* gas-phase protolytic ligand exchange between IrF6 and (CH3)3CNH2 forming Ir((CH3)3CNH)F5 and HF: ωB97M-V//ωB97X-D3(BJ) (remark: this method missed its lab check on activation energies; strong spin-orbit coupling is left out) activation enthalpy ΔH‡ at 298 K (quartet pathway, relative to isolated reactants) 30.2 kJ/mol